Simulation summary

CeHf3Si4 (Pm), +1% uniaxial strain along [100] by r2SCAN+rVV10 (remark: doubtful) => near-Fermi-level density of states (DOS, window half-width ≈ 0.2 eV) 0.600 states/eV per atom